Relaxed structures from a DFT study of these cases:
- an O vacancy with 2 N in place of 2 O beside it near the interface of amorphous SiO2 on amorphous InGaZnO4
- an O vacancy near the interface of amorphous SiO2 on amorphous InGaZnO4

They can include metastable forms and reference structures, such as a clean host or a free molecule. Learned potentials proposed many of the starting structures, and made any amorphous part.

A periodic cell (Ga20In20N2O147Si35Zn20, charge +2), relaxed in r2SCAN:
244
Lattice="11 0 0 0 11 0 0 0 26.3236" pbc="T T T"
O 6.855 4.543 0.032
Si 9.302 10.111 0.134
O 7.602 9.978 0.234
O 6.682 1.893 0.395
O 4.606 10.287 0.397
O 9.735 0.563 0.567
Zn 8.808 2.163 0.625
O 4.612 3.76 0.607
Zn 0.454 5.765 0.601
O 1.522 7.46 0.578
Ga 6.259 0.171 0.778
O 2.054 2.536 0.798
In 5.378 5.808 0.916
O 1.928 10.435 0.901
O 9.563 6.019 1.061
O 6.665 7.447 1.173
O 10.004 9.037 1.169
In 8.656 7.577 1.945
Ga 0.838 8.788 1.908
Zn 2.978 3.9 1.983
O 9.078 3.273 2.182
In 1.776 1.052 2.264
O 1.03 4.76 2.281
Zn 4.508 9.499 2.501
O 6.081 10.922 2.581
O 4.249 5.489 2.673
O 2.582 8.514 2.827
Ga 10.662 3.65 2.974
O 5.983 2.936 3.156
O 10.835 7.561 3.208
O 0.621 10.308 3.262
O 3.15 2.548 3.432
O 3.468 10.969 3.374
Zn 7.842 2.662 3.468
O 0.474 2.108 3.561
Ga 5.534 4.607 3.735
Zn 3.568 7.072 3.699
O 8.123 8.644 3.652
Zn 7.502 10.431 3.841
O 7.014 5.704 3.881
Zn 0.694 5.961 3.886
In 5.025 1.277 3.974
O 5.019 8.394 4.128
O 8.604 1.006 4.244
Ga 2.201 9.863 4.151
O 10.261 4.587 4.612
Zn 6.692 7.508 4.631
In 10.626 0.632 4.831
O 2.296 6.242 4.944
In 9.84 8.229 4.924
Ga 2.502 2.208 5.132
O 6.334 0.028 5.408
O 4.686 4.744 5.375
O 1.703 0.566 5.469
O 7.25 3.31 5.545
In 8.336 5.129 5.488
O 2.428 9.014 5.721
O 4.272 1.944 5.881
O 8.293 7.189 5.928
Zn 5.105 9.426 5.853
O 9.982 9.97 5.979
O 1.796 3.587 6.154
Ga 3.035 4.992 6.195
In 7.925 1.36 6.271
O 0.03 6.986 6.298
Zn 10.787 3.685 6.459
Ga 1.797 7.489 6.495
O 10.019 1.866 6.599
Ga 5.588 3.701 6.61
O 5.959 7.876 6.764
In 2.086 10.467 7.291
O 9.292 4.812 7.41
O 3.03 6.408 7.414
O 4.253 10.184 7.423
Ga 4.57 1.009 7.607
O 6.017 2.219 7.67
O 6.452 5.059 7.666
Ga 7.521 8.149 7.674
O 3.902 3.992 7.81
Ga 10.127 6.486 7.895
Zn 5.09 6.576 7.941
Zn 10.303 9.435 7.856
O 2.793 1.287 8.124
O 1.467 8.53 8.184
N 7.412 2.04 8.26
Ga 2.391 3.027 8.381
Zn 10.556 1.592 8.54
O 0.574 3.301 8.528
N 9.178 7.996 8.526
O 0.394 10.902 8.451
Ga 7.708 4.021 8.654
O 0.412 5.913 9.1
O 6.915 9.319 9.077
O 4.334 7.603 9.437
O 5.046 0.658 9.49
In 2.28 6.92 9.451
In 4.871 9.559 9.55
Zn 4.693 4.161 9.707
Ga 10.836 4.292 9.944
Zn 1.078 9.612 10.029
O 6.441 3.556 10.099
O 8.922 4.545 10.082
Ga 6.434 1.647 10.191
O 3.04 3.011 10.187
O 10.185 2.243 10.546
O 6.521 6.511 10.523
In 8.51 8.905 10.466
O 3.581 5.566 10.596
O 2.958 10.093 10.612
O 10.284 10.079 10.663
In 3.286 1.095 10.991
O 1.492 7.986 11.135
O 7.848 1.047 11.168
Ga 7.968 5.765 11.236
Ga 4.892 6.764 11.292
Ga 10.675 0.669 11.507
O 0.615 4.763 11.548
Zn 2.532 4.243 11.565
O 9.181 7.088 11.595
O 5.224 1.813 11.772
In 8.542 2.904 11.773
O 1.362 1.26 11.934
O 4.783 8.506 12.008
In 0.249 6.834 12.332
O 7.558 9.291 12.322
O 7.677 4.587 12.61
In 2.813 8.99 12.75
Zn 7.955 0.179 12.956
O 4.709 5.773 13.084
O 9.974 0.004 13.167
O 3.599 0.602 13.226
Si 5.101 1.256 13.316
O 2.293 6.96 13.417
Zn 8.547 7.937 13.367
Zn 0.641 4.132 13.521
O 2.564 4.322 13.496
Ga 5.85 9.127 13.453
O 10.405 8.34 13.585
O 6.107 10.996 13.602
O 8.354 2.096 13.753
O 10.363 5.553 13.772
In 6.094 4.269 13.942
Si 3.268 5.761 13.923
O 1.323 10.086 13.855
In 1.747 1.204 14.039
O 10.933 2.494 14.064
Si 10.726 9.836 14.054
O 5.293 2.483 14.316
O 6.887 7.843 14.391
O 4.184 9.117 14.538
Si 9.493 2.478 14.858
Si 9.801 5.433 15.289
O 9.131 3.963 15.422
O 6.42 5.411 15.528
O 3.527 5.771 15.511
O 8.756 6.627 15.6
O 10.163 9.985 15.558
Si 7.122 6.817 15.673
O 2.174 1.983 15.829
O 9.629 1.479 16.108
Si 4.096 9.673 16.087
O 0.124 5.504 16.193
O 5.371 10.633 16.295
O 2.763 10.529 16.433
Si 9.431 10.958 16.629
O 7.853 10.686 16.693
O 4.503 3.757 16.911
Si 3.695 5.146 17.006
O 6.665 7.522 17.042
Si 2.512 1.03 17.075
O 4.209 8.483 17.165
Si 6.462 0.196 17.333
O 6.332 1.814 17.396
O 2.215 4.924 17.644
Si 0.67 5.401 17.7
O 3.805 1.482 17.945
Si 4.989 2.583 17.903
Si 5.29 7.538 17.913
O 4.567 6.101 17.985
O 1.3 1.027 18.131
O 10.069 10.696 18.077
O 0.556 6.89 18.328
O 10.718 4.395 18.534
O 6.279 10.623 18.839
Si 10.998 0.662 18.985
O 10.091 1.963 19.314
O 5.301 3.197 19.371
O 5.738 8.101 19.369
O 2.531 7.967 19.715
Si 10.394 3.458 19.812
Si 1.055 7.299 19.799
Si 5.75 9.619 19.982
O 4.205 9.893 20.397
O 0.435 10.954 20.354
O 3.114 4.146 20.465
O 0.065 8.356 20.519
Si 4.689 3.908 20.67
O 9.145 4.03 20.697
O 1.141 5.953 20.684
O 0.695 3.384 20.767
O 5.327 5.378 20.944
Si 3.244 8.729 20.961
Si 1.729 4.538 21.17
Si 0.555 9.685 21.325
O 6.584 9.772 21.355
O 4.014 7.607 21.85
O 2.079 9.438 21.827
O 4.927 3.009 21.993
Si 5.014 6.384 22.168
Si 8.808 3.944 22.276
O 7.503 3.041 22.552
O 6.441 7 22.575
O 10.691 9.943 22.645
O 1.906 4.667 22.765
O 5.975 0.861 22.932
O 8.876 8.072 22.889
Si 6.626 10.386 22.868
Si 6.056 2.459 23.001
O 10.129 3.401 23.038
O 8.545 5.416 22.967
O 8.204 10.614 23.189
Si 7.878 6.869 23.251
O 4.371 5.51 23.408
Si 9.367 9.533 23.424
Si 2.908 5.03 23.959
O 5.936 9.454 23.988
O 5.719 2.942 24.522
Si 10.54 3.408 24.602
O 2.355 6.329 24.784
O 0.7 2.31 24.86
O 2.93 3.678 24.876
O 7.652 6.9 24.878
O 9.693 9.514 25.006
O 10.886 4.891 25.22
O 2.787 9.096 25.19
O 2.966 0.912 25.276
O 9.097 3.151 25.35
Si 2.192 2.361 25.502
In 8.707 5.239 25.711
In 6.247 8.395 25.659
Si 2.726 7.562 25.769
Si 3.056 10.464 26.041
Si 5.906 3.221 26.098
O 4.294 7.302 26.235

A periodic cell (Ga20In20N2O147Si35Zn20, charge +1, net moment 1 μB), relaxed in r2SCAN:
244
Lattice="11 0 0 0 11 0 0 0 26.3236" pbc="T T T"
O 6.843 4.573 0.005
Si 9.287 10.116 0.11
O 4.675 10.31 0.122
O 7.591 10.006 0.182
O 6.686 1.921 0.401
O 9.737 0.578 0.489
O 1.517 7.493 0.526
Zn 8.798 2.173 0.59
O 4.605 3.776 0.577
Zn 0.431 5.805 0.569
Ga 6.229 0.188 0.709
O 2.087 2.537 0.748
O 2.008 10.444 0.842
In 5.371 5.833 0.916
O 9.532 6.04 1.018
O 6.635 7.49 1.144
O 9.972 9.059 1.168
In 8.62 7.585 1.93
Ga 0.863 8.773 1.882
Zn 2.976 3.903 1.969
In 1.809 1.042 2.218
O 9.032 3.272 2.16
O 1.04 4.778 2.208
O 5.999 10.86 2.484
O 4.259 5.456 2.664
Zn 4.565 9.443 2.661
O 2.652 8.492 2.82
Ga 10.66 3.668 2.853
O 10.905 7.551 3.117
O 5.973 2.905 3.168
O 0.651 10.287 3.204
O 3.439 10.965 3.347
O 0.418 2.089 3.424
O 3.104 2.548 3.428
Zn 7.828 2.58 3.457
Zn 3.645 7.044 3.725
O 8.133 8.614 3.67
Ga 5.53 4.581 3.759
Zn 7.406 10.368 3.765
O 6.974 5.724 3.885
Zn 0.78 5.983 3.876
In 4.958 1.28 3.987
Ga 2.197 9.846 4.132
O 8.524 0.928 4.219
O 5.093 8.296 4.23
O 10.284 4.622 4.467
In 10.576 0.677 4.735
In 9.932 8.274 4.832
O 2.387 6.213 4.935
Zn 6.818 7.515 4.86
Ga 2.465 2.227 5.155
O 6.162 10.957 5.224
In 8.342 5.014 5.345
O 4.747 4.609 5.413
O 1.618 0.606 5.506
O 7.302 3.216 5.593
O 2.594 9.066 5.705
O 8.579 6.998 5.844
O 4.131 1.817 5.917
Zn 5.024 9.42 5.92
O 10.124 10.003 5.866
O 1.743 3.652 6.09
O 0.193 7.079 6.119
Zn 10.805 3.75 6.197
Ga 3.1 4.972 6.232
In 7.744 1.16 6.265
O 10.001 1.987 6.485
Ga 1.927 7.543 6.503
Ga 5.619 3.604 6.747
O 6.199 8.115 6.905
O 9.373 4.782 7.342
In 2.116 10.494 7.298
O 3.193 6.476 7.374
Ga 10.021 6.671 7.528
O 6.111 1.997 7.581
O 4.256 10.199 7.563
Ga 4.561 1.018 7.694
O 3.923 3.997 7.738
O 6.494 5.07 7.652
Zn 9.834 10.089 7.828
Zn 5.265 6.665 7.937
Ga 7.408 8.995 8.028
N 7.94 10.905 7.968
Zn 10.965 1.748 8.131
N 9.176 8.232 8.169
O 1.672 8.605 8.205
O 2.831 1.332 8.436
O 0.434 10.977 8.457
Ga 7.901 4.385 8.609
Ga 2.641 3.161 8.683
O 0.416 6.138 8.73
O 0.785 3.314 8.895
Ga 7.049 0.982 9.331
In 2.315 6.983 9.408
O 4.471 7.537 9.5
O 5.192 0.614 9.674
O 7.209 2.97 9.687
Ga 10.824 4.714 9.698
O 6.876 8.934 9.816
O 8.984 5.05 9.948
In 4.83 9.523 9.866
Zn 0.979 9.585 9.969
O 3.506 3.109 10.385
Zn 5.409 3.709 10.499
O 6.196 5.58 10.696
O 3.244 5.722 10.739
O 2.925 10.063 10.744
O 10.362 10.259 10.786
In 3.174 1.09 10.851
O 7.816 0.552 10.982
O 1.4 8.018 11.135
In 8.45 9.479 11.078
O 9.906 2.508 11.298
Ga 4.76 6.617 11.303
O 0.553 4.962 11.362
Ga 7.942 5.78 11.359
Zn 2.411 4.245 11.585
Ga 10.643 0.846 11.717
O 8.896 7.289 11.743
In 7.916 2.505 11.8
O 1.34 1.575 11.852
O 4.825 8.404 12.045
O 5.799 2.515 12.117
In 0.277 6.865 12.435
Zn 10.598 3.816 12.616
O 7.797 4.482 12.657
In 2.752 8.903 12.74
O 3.66 1.178 12.925
O 7.66 9.408 13.023
O 4.613 5.607 13.109
O 9.989 0.046 13.317
Si 5.18 1.546 13.351
O 2.26 6.843 13.449
O 5.954 0.126 13.472
O 2.444 4.135 13.509
Ga 5.807 9.13 13.542
O 10.269 5.497 13.662
Zn 8.599 7.828 13.694
O 10.493 8.394 13.671
O 1.437 10.206 13.742
Zn 7.935 0.166 13.787
In 1.934 1.946 13.927
In 6.111 4.249 13.945
Si 3.164 5.565 13.936
O 8.272 2.044 14.004
O 10.897 2.643 14.105
Si 10.891 9.908 14.099
O 6.617 7.645 14.445
O 4.127 9.209 14.49
O 5.255 2.522 14.608
Si 9.519 2.516 14.963
Si 9.808 5.424 15.21
O 8.7 6.63 15.436
O 9.131 3.995 15.515
O 3.473 5.63 15.518
O 6.448 5.23 15.648
O 10.376 10.036 15.648
Si 7.037 6.69 15.694
O 2.193 1.957 15.899
O 0.09 5.649 16.139
Si 4.105 9.669 16.07
O 9.774 1.536 16.212
O 5.426 10.593 16.218
O 2.782 10.467 16.509
O 7.923 10.771 16.453
Si 9.534 10.995 16.638
O 4.42 3.701 17.04
Si 3.628 5.091 17.04
Si 2.505 0.969 17.107
O 6.718 7.375 17.114
O 4.299 8.433 17.078
Si 6.529 0.174 17.232
O 6.33 1.772 17.397
O 2.129 4.932 17.658
Si 0.612 5.489 17.652
Si 4.976 2.505 17.947
Si 5.301 7.475 17.908
O 3.809 1.385 17.996
O 4.497 6.082 17.991
O 1.275 0.939 18.155
O 9.96 10.73 18.161
O 0.567 6.983 18.281
O 10.611 4.524 18.487
O 6.451 10.502 18.704
Si 10.949 0.701 19.018
O 10.089 2.05 19.265
O 5.343 3.088 19.42
O 5.737 8.063 19.36
O 2.587 8.09 19.608
Si 1.133 7.379 19.729
Si 10.346 3.556 19.758
Si 5.85 9.603 19.905
O 4.318 9.955 20.319
O 0.326 0.036 20.43
O 3.113 4.046 20.418
O 0.145 8.407 20.492
O 1.297 6.027 20.589
O 0.653 3.499 20.696
Si 4.689 3.858 20.667
O 9.104 4.091 20.676
O 5.277 5.357 20.887
Si 3.316 8.815 20.869
Si 1.761 4.576 21.098
Si 0.602 9.731 21.324
O 6.697 9.8 21.259
O 2.166 9.563 21.725
O 4.033 7.651 21.756
O 4.917 3.011 22.024
Si 5.006 6.405 22.089
Si 8.798 3.977 22.261
O 6.459 6.987 22.45
O 7.5 3.064 22.528
O 1.918 4.707 22.695
O 10.798 9.858 22.699
Si 6.722 10.389 22.788
O 6.042 0.853 22.886
O 8.883 8.07 22.858
Si 6.073 2.452 22.997
O 10.126 3.428 23.003
O 8.534 5.433 22.987
O 8.302 10.634 23.103
Si 7.85 6.897 23.221
O 4.363 5.564 23.352
Si 9.414 9.513 23.408
Si 2.906 5.062 23.905
O 6.052 9.399 23.859
O 5.736 2.917 24.518
Si 10.528 3.448 24.573
O 2.339 6.351 24.731
O 0.692 2.359 24.831
O 2.931 3.706 24.813
O 7.58 6.931 24.835
O 9.681 9.482 24.996
O 2.773 9.104 25.101
O 2.937 0.934 25.173
O 10.867 4.938 25.176
O 9.089 3.185 25.322
Si 2.195 2.386 25.45
In 6.183 8.459 25.635
In 8.679 5.28 25.656
Si 2.717 7.585 25.714
Si 3.082 10.484 25.934
Si 5.907 3.239 26.09
O 4.278 7.31 26.189

A periodic cell (Ga20In20N2O147Si35Zn20), relaxed in r2SCAN:
244
Lattice="11 0 0 0 11 0 0 0 26.3236" pbc="T T T"
O 6.85 4.589 0.039
Si 9.294 10.155 0.11
O 7.599 10.039 0.207
O 4.67 10.335 0.184
O 6.674 1.942 0.419
O 9.739 0.619 0.487
O 4.599 3.82 0.586
Zn 0.457 5.819 0.574
O 1.535 7.514 0.559
Zn 8.796 2.209 0.653
O 2.073 2.564 0.737
Ga 6.235 0.21 0.764
O 1.999 10.47 0.844
In 5.399 5.86 0.974
O 9.567 6.075 1.028
O 10.007 9.091 1.139
O 6.691 7.495 1.151
Ga 0.86 8.825 1.917
Zn 2.969 3.939 1.97
In 8.682 7.628 1.951
In 1.789 1.078 2.212
O 9.042 3.32 2.199
O 1.041 4.815 2.227
O 5.994 10.886 2.536
Zn 4.497 9.498 2.644
O 4.25 5.505 2.697
Ga 10.654 3.724 2.929
O 2.598 8.546 2.866
O 5.957 2.944 3.176
O 10.849 7.612 3.167
O 0.627 10.351 3.186
O 3.421 0.004 3.35
O 3.096 2.578 3.388
O 0.446 2.149 3.464
Zn 7.827 2.711 3.539
O 8.137 8.699 3.63
Ga 5.536 4.617 3.783
O 6.993 5.754 3.829
Zn 3.581 7.088 3.753
Zn 7.415 10.447 3.849
Zn 0.748 6.036 3.868
In 4.962 1.307 3.996
O 8.489 1.014 4.238
O 5.042 8.361 4.215
Ga 2.15 9.945 4.197
O 10.272 4.739 4.505
In 10.533 0.716 4.746
Zn 6.754 7.563 4.667
In 9.869 8.284 4.922
O 2.317 6.265 4.967
Ga 2.371 2.236 5.077
O 6.199 0.023 5.336
O 1.601 0.569 5.449
O 4.727 4.699 5.424
In 8.353 5.19 5.425
O 7.312 3.39 5.554
O 2.546 9.077 5.738
O 4.037 1.803 5.834
O 8.335 7.21 5.878
Zn 5.048 9.462 5.923
O 10.073 10.032 5.895
O 1.719 3.666 6.053
Ga 3.052 4.976 6.228
In 7.821 1.397 6.345
O 10.041 2.114 6.308
Zn 10.799 3.858 6.325
O 0.093 7.111 6.279
Ga 1.872 7.559 6.55
Ga 5.618 3.752 6.771
O 6.04 8.05 6.917
In 2.08 10.522 7.317
O 9.319 4.948 7.39
O 3.137 6.456 7.388
Ga 4.588 1.09 7.538
O 6.073 2.138 7.496
O 4.279 10.257 7.55
O 3.838 3.963 7.718
O 6.459 5.205 7.666
Ga 10.167 6.695 7.866
Ga 7.485 8.336 7.919
Zn 9.771 10.001 7.867
Zn 5.086 6.626 7.955
N 8.583 0.613 8.152
Zn 10.365 1.592 8.215
O 1.661 8.557 8.245
O 2.894 1.282 8.384
Ga 2.477 3.075 8.548
O 0.436 10.962 8.452
N 9.184 8.155 8.587
Ga 7.841 4.572 8.716
O 0.62 3.143 8.762
O 0.535 5.947 8.869
O 6.945 9.497 9.42
Ga 7.323 0.478 9.505
In 2.352 6.942 9.488
O 4.45 7.672 9.458
O 5.431 0.73 9.647
In 4.788 9.66 9.684
O 7.105 3.258 9.77
Ga 10.859 4.464 9.848
Zn 0.964 9.548 9.935
O 9.08 5.072 10.005
Zn 5.302 2.732 10.15
O 3.338 2.989 10.3
O 6.642 6.492 10.587
O 2.913 10.07 10.649
O 3.53 5.697 10.651
In 8.654 8.875 10.702
O 10.316 10.138 10.719
In 2.818 1.067 10.846
O 8.14 0.7 11.176
O 9.971 2.676 11.211
Ga 4.944 6.726 11.235
O 1.445 8.001 11.176
O 0.781 4.879 11.381
Ga 8.082 5.826 11.434
Ga 10.313 0.798 11.552
Zn 2.717 4.3 11.613
In 7.934 2.761 11.713
O 9.261 7.16 11.829
O 1.098 1.382 11.911
O 4.783 8.471 12.013
O 5.788 2.418 12.069
In 0.357 6.774 12.48
O 7.61 9.227 12.55
Zn 10.99 3.661 12.675
O 7.638 4.597 12.682
In 2.779 8.897 12.735
O 3.619 1.101 12.854
Zn 7.938 0.124 13.138
O 4.68 5.712 13.116
Si 5.16 1.469 13.283
O 9.96 10.959 13.266
O 5.969 0.049 13.392
Ga 5.84 9.122 13.44
O 2.534 4.204 13.5
O 2.298 6.901 13.492
O 10.36 5.345 13.641
Zn 8.654 7.957 13.656
O 10.572 8.347 13.748
O 8.287 2.006 13.822
O 1.435 10.226 13.819
Si 3.223 5.622 13.936
In 1.797 1.448 13.957
In 6.003 4.217 13.956
Si 10.861 9.887 14.111
O 10.924 2.507 14.178
O 6.785 7.879 14.539
O 4.144 9.21 14.479
O 5.253 2.429 14.558
Si 9.449 2.436 14.881
Si 9.813 5.328 15.156
O 9.071 3.926 15.432
O 8.747 6.571 15.361
O 3.514 5.68 15.53
O 6.399 5.341 15.558
Si 7.11 6.739 15.672
O 10.353 10.047 15.651
O 2.284 1.845 15.845
O 0.069 5.532 16.136
Si 4.144 9.64 16.06
O 9.609 1.502 16.187
O 5.398 10.644 16.222
O 2.805 10.381 16.581
O 7.891 10.646 16.608
Si 9.474 10.965 16.649
O 4.444 3.702 17.014
Si 3.665 5.106 17.032
O 4.413 8.394 17.04
Si 2.546 0.916 17.108
O 6.824 7.317 17.156
Si 6.502 0.169 17.263
O 6.348 1.779 17.41
Si 0.621 5.436 17.634
O 2.163 4.945 17.653
Si 4.987 2.508 17.937
Si 5.386 7.442 17.906
O 3.826 1.384 18.005
O 4.551 6.065 18.008
O 1.297 0.964 18.133
O 10.003 10.717 18.15
O 0.525 6.936 18.256
O 10.663 4.462 18.508
O 6.341 10.545 18.753
Si 10.985 0.681 19.001
O 10.115 2.011 19.301
O 5.321 3.098 19.419
O 5.762 8.057 19.368
O 2.536 8.036 19.598
Si 1.07 7.348 19.706
Si 10.378 3.517 19.785
Si 5.796 9.595 19.925
O 4.252 9.897 20.33
O 0.4 0.007 20.4
O 3.123 4.123 20.449
O 0.088 8.393 20.459
O 1.209 6.012 20.598
O 0.677 3.467 20.742
Si 4.693 3.865 20.676
O 9.122 4.061 20.681
O 5.344 5.334 20.918
Si 3.268 8.742 20.866
Si 1.746 4.593 21.124
Si 0.58 9.697 21.305
O 6.624 9.805 21.292
O 4.007 7.584 21.737
O 2.121 9.457 21.751
O 4.898 3.001 22.029
Si 5.02 6.384 22.104
Si 8.788 3.975 22.261
O 7.483 3.069 22.529
O 6.444 7.017 22.486
O 1.907 4.758 22.719
O 10.758 9.879 22.663
Si 6.683 10.399 22.813
O 6.012 0.866 22.932
O 8.524 5.444 22.949
O 8.871 8.084 22.863
Si 6.056 2.466 23.015
O 10.103 3.429 23.025
O 8.269 10.648 23.09
Si 7.85 6.899 23.227
O 4.375 5.549 23.367
Si 9.388 9.537 23.398
Si 2.914 5.072 23.925
O 6.036 9.417 23.905
O 5.737 2.955 24.534
Si 10.521 3.456 24.591
O 0.689 2.363 24.82
O 2.935 3.7 24.803
O 2.373 6.355 24.778
O 7.602 6.927 24.843
O 9.665 9.531 24.983
O 2.799 9.113 25.126
O 2.943 0.943 25.177
O 10.874 4.946 25.183
Si 2.189 2.391 25.447
O 9.091 3.2 25.36
In 8.688 5.293 25.701
In 6.216 8.466 25.667
Si 2.741 7.6 25.756
Si 3.089 10.501 25.955
Si 5.903 3.266 26.112
O 4.301 7.336 26.238

A periodic cell (Ga20In20N2O147Si35Zn20), relaxed in r2SCAN:
244
Lattice="11 0 0 0 11 0 0 0 26.3236" pbc="T T T"
O 6.862 4.58 0.016
Si 9.311 10.159 0.099
O 7.615 10.03 0.209
O 4.664 10.32 0.237
O 6.684 1.933 0.407
O 9.747 0.623 0.482
O 4.615 3.813 0.59
Zn 0.485 5.801 0.558
O 1.558 7.499 0.561
Zn 8.803 2.211 0.658
O 2.095 2.553 0.745
Ga 6.252 0.205 0.774
O 1.989 10.46 0.854
In 5.42 5.846 0.974
O 9.595 6.062 1.001
O 10.04 9.097 1.12
O 6.715 7.48 1.157
In 8.728 7.626 1.911
Ga 0.887 8.832 1.905
Zn 2.983 3.926 1.987
In 1.793 1.078 2.229
O 9.03 3.34 2.191
O 1.05 4.8 2.22
O 6.016 10.884 2.545
Zn 4.488 9.513 2.595
O 4.269 5.499 2.699
Ga 10.653 3.714 2.918
O 2.603 8.547 2.861
O 10.86 7.593 3.149
O 5.953 2.918 3.168
O 0.628 10.326 3.211
O 3.425 0.006 3.346
O 0.414 2.124 3.429
O 3.088 2.577 3.421
Zn 7.829 2.695 3.529
O 8.174 8.688 3.596
Zn 3.583 7.089 3.747
Ga 5.544 4.588 3.781
O 7.017 5.72 3.803
Zn 7.443 10.439 3.847
Zn 0.769 6.019 3.852
In 4.979 1.284 4.024
O 8.501 1.013 4.232
O 5.033 8.383 4.175
Ga 2.167 9.943 4.206
O 10.292 4.736 4.499
Zn 6.728 7.549 4.469
In 10.54 0.712 4.758
In 9.922 8.307 4.89
O 2.327 6.256 4.962
Ga 2.408 2.215 5.125
O 6.233 0 5.335
O 4.742 4.693 5.42
In 8.381 5.163 5.395
O 1.604 0.556 5.459
O 7.324 3.39 5.527
O 2.55 9.066 5.744
O 8.292 7.232 5.809
O 4.061 1.766 5.865
Zn 5.081 9.466 5.937
O 9.983 10.037 5.902
O 1.743 3.656 6.084
Ga 3.072 4.976 6.231
O 10.055 2.117 6.299
O 0.084 7.1 6.273
In 7.839 1.391 6.351
Zn 10.822 3.855 6.354
Ga 1.873 7.548 6.551
Ga 5.639 3.77 6.777
O 5.995 8.016 6.897
In 2.108 10.502 7.343
O 9.326 4.965 7.358
O 3.135 6.448 7.39
O 6.108 2.158 7.47
Ga 7.664 7.977 7.472
Ga 4.628 1.092 7.618
O 6.496 5.251 7.644
O 4.291 10.255 7.564
O 3.869 3.967 7.726
Ga 10.255 6.662 7.924
Zn 9.716 10 7.912
Zn 5.075 6.645 7.994
N 8.596 0.653 8.178
Zn 10.382 1.582 8.212
O 1.625 8.52 8.242
O 2.886 1.291 8.382
O 0.437 10.935 8.441
Ga 2.477 3.09 8.534
N 9.148 8.098 8.527
O 0.617 3.125 8.747
Ga 7.857 4.587 8.708
O 0.572 5.865 8.903
Ga 7.328 0.472 9.527
In 2.351 6.931 9.506
O 4.426 7.677 9.478
O 5.408 0.806 9.598
O 6.929 9.608 9.553
In 4.834 9.658 9.711
O 7.082 3.333 9.792
Ga 10.831 4.361 9.925
Zn 0.92 9.537 9.94
O 9.088 5.125 9.982
Zn 5.284 2.776 10.165
O 3.307 3.001 10.297
O 6.65 6.562 10.623
In 8.534 8.809 10.644
O 2.923 10.066 10.629
O 3.55 5.687 10.659
O 10.219 10.099 10.652
In 2.785 1.064 10.799
O 8.183 0.784 11.193
O 9.996 2.768 11.163
O 1.433 8.012 11.171
Ga 4.941 6.74 11.255
O 0.789 4.895 11.405
Ga 8.08 5.834 11.433
Ga 10.256 0.773 11.495
Zn 2.72 4.304 11.626
In 7.943 2.81 11.718
O 9.25 7.176 11.824
O 1.047 1.322 11.863
O 4.774 8.482 12.025
O 5.785 2.45 12.069
In 0.341 6.793 12.476
O 7.594 9.25 12.572
Zn 0.01 3.695 12.715
O 7.633 4.625 12.698
In 2.776 8.911 12.723
O 3.593 1.137 12.814
Zn 7.924 0.141 13.13
O 4.672 5.729 13.129
O 9.953 10.957 13.237
Si 5.135 1.492 13.264
O 5.942 0.073 13.369
Ga 5.836 9.139 13.446
O 2.521 4.226 13.512
O 2.289 6.921 13.489
O 10.35 5.367 13.649
Zn 8.637 7.976 13.649
O 8.284 2.022 13.818
O 10.558 8.347 13.756
O 1.423 10.219 13.813
In 1.769 1.418 13.921
Si 3.211 5.644 13.942
In 5.987 4.227 13.961
Si 10.843 9.891 14.095
O 10.918 2.501 14.172
O 5.226 2.44 14.55
O 6.77 7.876 14.542
O 4.137 9.227 14.48
Si 9.444 2.445 14.881
Si 9.806 5.344 15.165
O 9.076 3.934 15.434
O 8.741 6.582 15.378
O 3.502 5.706 15.537
O 6.398 5.34 15.567
O 10.34 10.064 15.637
Si 7.102 6.743 15.676
O 2.287 1.834 15.802
O 0.066 5.54 16.142
Si 4.136 9.645 16.063
O 9.596 1.512 16.188
O 5.394 10.644 16.229
O 2.797 10.384 16.587
O 7.886 10.649 16.621
Si 9.468 10.973 16.647
O 4.443 3.716 17
Si 3.659 5.116 17.032
O 4.4 8.397 17.042
Si 2.54 0.929 17.083
O 6.814 7.322 17.16
Si 6.496 0.174 17.269
O 6.342 1.785 17.405
Si 0.619 5.434 17.638
O 2.16 4.94 17.656
Si 4.98 2.519 17.923
Si 5.376 7.447 17.907
O 3.815 1.401 17.985
O 4.541 6.07 18.015
O 1.286 1.002 18.102
O 10.011 10.72 18.143
O 0.526 6.931 18.268
O 10.662 4.457 18.511
O 6.33 10.559 18.765
Si 10.994 0.687 18.988
O 10.113 2.006 19.316
O 5.314 3.107 19.406
O 5.752 8.063 19.37
O 2.538 8.025 19.614
Si 1.068 7.344 19.717
Si 10.383 3.513 19.789
Si 5.787 9.598 19.93
O 4.244 9.899 20.343
O 0.442 0.004 20.373
O 3.128 4.142 20.45
O 0.086 8.395 20.46
O 1.197 6.013 20.619
O 0.686 3.464 20.742
Si 4.698 3.873 20.667
O 9.13 4.062 20.688
O 5.358 5.337 20.917
Si 3.269 8.736 20.879
Si 1.749 4.594 21.13
Si 0.586 9.702 21.296
O 6.615 9.794 21.3
O 4.018 7.584 21.75
O 2.118 9.444 21.766
O 4.905 3.003 22.018
Si 5.031 6.381 22.107
Si 8.798 3.966 22.267
O 7.489 3.065 22.535
O 6.455 7.01 22.497
O 10.746 9.908 22.64
O 1.915 4.744 22.725
Si 6.673 10.395 22.818
O 6.005 0.864 22.923
O 8.883 8.083 22.858
Si 6.057 2.464 23.008
O 10.114 3.411 23.024
O 8.54 5.435 22.966
O 8.257 10.644 23.096
Si 7.867 6.896 23.229
O 4.388 5.537 23.366
Si 9.389 9.542 23.387
Si 2.928 5.059 23.927
O 6.025 9.423 23.921
O 5.734 2.946 24.528
Si 10.541 3.437 24.588
O 0.708 2.344 24.824
O 2.949 3.687 24.807
O 2.393 6.343 24.782
O 7.626 6.931 24.847
O 9.678 9.538 24.971
O 2.815 9.104 25.139
O 2.961 0.928 25.193
O 10.899 4.928 25.172
O 9.111 3.187 25.357
Si 2.207 2.379 25.455
In 8.706 5.277 25.682
In 6.237 8.454 25.671
Si 2.763 7.586 25.759
Si 3.093 10.489 25.974
Si 5.911 3.257 26.103
O 4.325 7.326 26.239
